First-principles data

dried amorphous SiO2, with strained, exposed Si and 1.4 free OH per nm², C atom (in C4F6; bonded to 2 C and F) of reacted hexafluorobutadiene (inserted into a surface Si-O bond), coverage 0.69 per nm² by HSE06 ΔSCF on r²SCAN+rVV10 geometries (remark: its lab check passed, but had no case like this; one small patch, and a learned potential made the glass; the surface is metastable, as it has a lower form; other products may be lower) => C 1s XPS binding energy referred to the vacuum level of the surface before adsorption and calibrated to a single measured peak 293.51 eV